At the DFT (r2SCAN) level, intermetallic Mg2AgSn (space group P2_1/m) shows an optical reflectivity R at 450 nm of 65 %, an optical reflectivity R at 550 nm of 61 %, an optical reflectivity R at 633 nm of 64 % and an optical reflectivity R at 650 nm of 64 %. According to DFT (r2SCAN), intermetallic Zr2PdGa (space group Amm2) has an optical reflectivity R at 450 nm of 45 %, an optical reflectivity R at 550 nm of 52 %, an optical reflectivity R at 633 nm of 53 % and an optical reflectivity R at 650 nm of 53 %. At the r²SCAN+rVV10 level, SrCa2YbSb2O (space group I4mm) shows an optical reflectivity R at 450 nm of 33 %, an optical reflectivity R at 550 nm of 30 %, an optical reflectivity R at 633 nm of 27 % and an optical reflectivity R at 650 nm of 27 %. At the DFT (r2SCAN) level, intermetallic YNbNi (space group Pmmn) shows an optical reflectivity R at 450 nm of 52 %, an optical reflectivity R at 550 nm of 58 %, an optical reflectivity R at 633 nm of 60 % and an optical reflectivity R at 650 nm of 61 %. According to DFT (r2SCAN), tantalum carbide (Ta6C5) (space group C2/m) has an optical reflectivity R at 450 nm of 54 %, an optical reflectivity R at 550 nm of 59 %, an optical reflectivity R at 633 nm of 61 % and an optical reflectivity R at 650 nm of 61 %. At the DFT (r2SCAN) level, intermetallic Tm3Mg2Al2 (space group Cmmm) shows an optical reflectivity R at 450 nm of 54 %, an optical reflectivity R at 550 nm of 55 %, an optical reflectivity R at 633 nm of 55 % and an optical reflectivity R at 650 nm of 55 %. At the DFT (r2SCAN) level, strontium silicide (Sr3Si5) (space group Fdd2) shows an optical reflectivity R at 450 nm of 38 %, an optical reflectivity R at 550 nm of 41 %, an optical reflectivity R at 633 nm of 40 % and an optical reflectivity R at 650 nm of 40 %. At the DFT (r2SCAN) level, lanthanum palladium tin boride (La2Pd6SnB) (space group R-3m) shows an optical reflectivity R at 450 nm of 42 %, an optical reflectivity R at 550 nm of 49 %, an optical reflectivity R at 633 nm of 47 % and an optical reflectivity R at 650 nm of 48 %. According to DFT (r2SCAN), ZrRhSi (space group P21/m) has an optical reflectivity R at 450 nm of 51 %, an optical reflectivity R at 550 nm of 52 %, an optical reflectivity R at 633 nm of 52 % and an optical reflectivity R at 650 nm of 52 %. According to DFT (r2SCAN), intermetallic Mg5Ag5Zn2 (space group R-3m) has an optical reflectivity R at 450 nm of 71 %, an optical reflectivity R at 550 nm of 61 %, an optical reflectivity R at 633 nm of 71 % and an optical reflectivity R at 650 nm of 75 %. At the DFT (r2SCAN) level, Sc2RhAu (space group P4/mmm) shows an optical reflectivity R at 450 nm of 29 %, an optical reflectivity R at 550 nm of 38 %, an optical reflectivity R at 633 nm of 47 % and an optical reflectivity R at 650 nm of 50 %. At the DFT (r2SCAN) level, TiPd3In2 (space group Cmmm) shows an optical reflectivity R at 450 nm of 52 %, an optical reflectivity R at 550 nm of 53 %, an optical reflectivity R at 633 nm of 52 % and an optical reflectivity R at 650 nm of 53 %. According to DFT (r2SCAN), tantalum cobalt boride (TaCo3B2) (space group P6/mmm) has an optical reflectivity R at 450 nm of 53 %, an optical reflectivity R at 550 nm of 56 %, an optical reflectivity R at 633 nm of 59 % and an optical reflectivity R at 650 nm of 60 %. According to DFT (r2SCAN), intermetallic SrCaMgZn (space group P4mm) has an optical reflectivity R at 450 nm of 61 %, an optical reflectivity R at 550 nm of 61 %, an optical reflectivity R at 633 nm of 57 % and an optical reflectivity R at 650 nm of 59 %. At the DFT (r2SCAN) level, intermetallic ScZrPd3 (space group C2/m) shows an optical reflectivity R at 450 nm of 43 %, an optical reflectivity R at 550 nm of 39 %, an optical reflectivity R at 633 nm of 45 % and an optical reflectivity R at 650 nm of 46 %. At the DFT (r2SCAN) level, LaPd6Ga4 (space group P-6m2) shows an optical reflectivity R at 450 nm of 51 %, an optical reflectivity R at 550 nm of 53 %, an optical reflectivity R at 633 nm of 54 % and an optical reflectivity R at 650 nm of 54 %.